Simulation summary

At the AM05 level, the neutral Ga vacancy (V_Ga) in rhombohedral In2GaAlO6 [R3, rhombohedral] (supercell of 40 atoms) shows a calculated widest gap near the Fermi level of 1.837 eV and a calculated gap between filled and empty levels of 0.000 eV.